Calculated properties

According to MACE-MPA-0 (machine-learned potential), V2WNb2 (space group R-3m, No. 166) (on the lattice of V2WMn2) has a G_H of 48.82 GPa, a VRH-averaged elastic modulus E of 140.8 GPa, a second-order elastic constant C11 of 492.0 GPa, a second-order elastic constant C12 of 381.6 GPa, a second-order elastic constant C13 of 376.7 GPa and a second-order elastic constant C33 of 429.8 GPa.
According to MACE-MPA-0 (machine-learned potential), Ti3MoRu2 (space group P-3m1, No. 164) has a G_H of 82.88 GPa, a VRH-averaged elastic modulus E of 219.1 GPa, a second-order elastic constant C11 of 311.2 GPa, a second-order elastic constant C12 of 141.4 GPa, a second-order elastic constant C13 of 167.8 GPa and a second-order elastic constant C33 of 270.8 GPa.
At the PET-OMat-S (machine-learned potential) level, Sr3SnSe (space group Pm-3m, No. 221) shows a G_H of 14.57 GPa, a VRH-averaged elastic modulus E of 36.83 GPa, a second-order elastic constant C11 of 67.40 GPa, a second-order elastic constant C12 of 5.26 GPa, a second-order elastic constant C44 of 8.30 GPa and a Hill-averaged Poisson ratio of 0.264.
At the rVV10 level, Si3H10Cl2N2O4 (space group P-1) shows a G_H of 3.95 GPa, a VRH-averaged elastic modulus E of 10.97 GPa and a Hill-averaged Poisson ratio of 0.388.
At the PET-OMat-S (machine-learned potential) level, Ni4AuAgIn6 (space group P2/m, No. 10) shows a G_H of 34.62 GPa, a VRH-averaged elastic modulus E of 92.08 GPa, a Hill-averaged Poisson ratio of 0.330, an aggregate compressional wave velocity V_P of 3.950 km/s, a v_t (polycrystal) of 1.990 km/s and a θ_D^el of 247.0 K.
At the PET-OMat-S (machine-learned potential) level, RhPdIn2 (space group P4/mmm) (started as P4/mmm (form 2)) shows a G_H of 35.73 GPa, a VRH-averaged elastic modulus E of 97.91 GPa, a second-order elastic constant C11 of 161.4 GPa, a second-order elastic constant C12 of 97.55 GPa, a second-order elastic constant C13 of 117.5 GPa and a second-order elastic constant C33 of 142.6 GPa.
According to PET-OMat-S (machine-learned potential), PtAuSb2 (space group P-3m1, No. 164) has a G_H of 22.64 GPa, a VRH-averaged elastic modulus E of 62.66 GPa, a second-order elastic constant C11 of 121.5 GPa, a second-order elastic constant C12 of 74.32 GPa, a second-order elastic constant C13 of 62.34 GPa and a second-order elastic constant C33 of 172.5 GPa.
According to PET-OMat-S (machine-learned potential), UCo4Ga (space group F-43m) has a G_H of 48.61 GPa, a VRH-averaged elastic modulus E of 133.6 GPa, a second-order elastic constant C11 of 221.3 GPa, a second-order elastic constant C12 of 155.7 GPa, a second-order elastic constant C44 of 63.31 GPa and a Hill-averaged Poisson ratio of 0.375.
According to PET-OMat-S (machine-learned potential), Ag2NiSn (space group P3m1) has a G_H of 14.35 GPa, a VRH-averaged elastic modulus E of 40.61 GPa, a second-order elastic constant C11 of 87.23 GPa, a second-order elastic constant C12 of 68.48 GPa, a second-order elastic constant C13 of 74.50 GPa and a second-order elastic constant C33 of 130.2 GPa.
According to PET-MAD-S 1.6 (machine-learned potential), Zn4SSeTe2 (space group I-42m, No. 121) has a G_H of 27.17 GPa, a VRH-averaged elastic modulus E of 70.01 GPa, a second-order elastic constant C11 of 78.53 GPa, a second-order elastic constant C12 of 43.27 GPa, a second-order elastic constant C13 of 43.60 GPa and a second-order elastic constant C33 of 77.84 GPa.
At the PET-MAD-S 1.6 (machine-learned potential) level, Hg3Zn5S6Se2 (space group P3m1, No. 156) shows a G_H of 22.51 GPa, a VRH-averaged elastic modulus E of 60.34 GPa, a second-order elastic constant C11 of 90.64 GPa, a second-order elastic constant C12 of 47.39 GPa, a second-order elastic constant C13 of 42.29 GPa and a second-order elastic constant C33 of 124.3 GPa.
At the PET-OMat-S (machine-learned potential) level, La2Ni2SnSiC2 (space group P4mm, No. 99) shows a G_H of 44.59 GPa, a VRH-averaged elastic modulus E of 116.9 GPa, a second-order elastic constant C11 of 149.5 GPa, a second-order elastic constant C12 of 72.93 GPa, a second-order elastic constant C13 of 76.67 GPa and a second-order elastic constant C33 of 181.8 GPa.